We ran r2SCAN shifted to the HSE06 gap on Ca2Si5N8 [Cc] and found that its onset of direct absorption at 1 per μm is 5.40 eV, its theoretical onset above band gap is 0.74 eV, its onset of direct absorption at 10 per μm is 5.96 eV, its direct absorption at 589 nm is 0.00 per μm and its efficiency of an ideal solar cell 0.5 μm thick by direct absorption is 0.0 %.
We ran r2SCAN+rVV10 shifted to the HSE06 gap on K2NaRhCl6 [P-3m1] and found that its onset of direct absorption at 1 per μm is 3.69 eV, its theoretical onset above band gap is 0.27 eV, its onset of direct absorption at 10 per μm is 4.89 eV, its direct absorption at 589 nm is 0.00 per μm and its efficiency of an ideal solar cell 0.5 μm thick by direct absorption is 0.7 %.
When C11H20Cl2GeN2 [Cc] is calculated with r2SCAN+rVV10 shifted to the HSE06 gap, the onset of direct absorption at 1 per μm is 4.55 eV, the theoretical onset above band gap is 0.01 eV, the onset of direct absorption at 10 per μm is 4.65 eV, the direct absorption at 589 nm is 0.00 per μm and the efficiency of an ideal solar cell 0.5 μm thick by direct absorption is 0.0 %.
When LiAmF4 [I41/a] is calculated with r2SCAN shifted to the HSE06 gap, the onset of direct absorption at 1 per μm is 3.90 eV, the theoretical onset above band gap is 0.00 eV, the onset of direct absorption at 10 per μm is 7.17 eV, the direct absorption at 589 nm is 0.00 per μm and the efficiency of an ideal solar cell 0.5 μm thick by direct absorption is 0.1 %.